Calculations on Ba5Sb2O2 in C2/m with MACE-MPA-0 (machine-learned potential) yield a formation enthalpy of -1.71 eV atom⁻¹.

Calculations on Ni2As in Fm-3m with LDA (remark: doubtful: it includes the strain energy of another functional's geometry) yield a formation enthalpy of -0.19 eV atom⁻¹.

With r2SCAN, we obtain for ordered CaS0.8Se0.2 in C2/m a formation enthalpy of -2.43 eV atom⁻¹.

With SOGGA, we obtain for Pt6CoAl2 in Fmmm (remark: doubtful: it includes the strain energy of another functional's geometry) a formation enthalpy of -0.55 eV atom⁻¹.

Calculations on a 2D form of antimony(III) telluride (Sb2Te3) in P-3m1 (1L nanosheet) with PET-OMAD-S+D3(BJ) (machine-learned potential) yield a formation enthalpy of 0.03 eV atom⁻¹.

With r2SCAN, we obtain for Ti3VAl2N2 in P3m1 a formation enthalpy of -1.19 eV atom⁻¹.

Calculations on Hf3Sc3Ru4Ni2 in I4/mmm with MACE-MPA-0 (machine-learned potential) yield a formation enthalpy of -0.66 eV atom⁻¹.

With PBEsol, we obtain for La4AlGa3O12 in P-1 a formation enthalpy of -2.93 eV atom⁻¹.

Calculations on cadmium cyanamide (CdCN2) in R-3m with r²SCAN+D3(BJ) yield a formation enthalpy of -0.06 eV atom⁻¹.

Calculations on Cs2CdGeSO3 in P1 with PBEsol yield a formation enthalpy of -1.41 eV atom⁻¹.

Calculations on Cu8Ni4InSn3 in I4mm with PBEsol yield a formation enthalpy of -0.06 eV atom⁻¹.

Calculations on Li8TeSe3O16 in P2 with SCAN yield a formation enthalpy of -1.55 eV atom⁻¹.